Computed values

GGA-PBE predicts that Ga4 P3 Sb1 (P-43m, no. 215) has an excess enthalpy over a mechanical mixture of F-43m GaP and F-43m GaSb of 55.44 meV atom⁻¹.